Simulation summary

LiNi2P2 in I4/mmm was studied in DFT-r2SCAN, where its spin polarization P of the electric current (P < 0 for minority spin) equals 0.0 %.

Within DFT-PBEsol, Li3GaF6 in C2/m is found to have an E_f of -2.83 eV atom⁻¹.

TaRh2Ir in P4/mmm was studied in DFT-PBEsol, where its electron-phonon resistivity at 300 K equals 8.1 uOhm cm.

BaAu2H4 in P-3m1 was studied in DFT-r2SCAN, where its E_f equals -0.34 eV atom⁻¹.